Crystal & Symmetry & Functional & Total magnetic moment per atom [μB per atom] \\
\hline
CeFe10Si2 & C2/m & r²SCAN & 1.82 \\
NiFeScO4 & Imma & PBE & 0.43 \\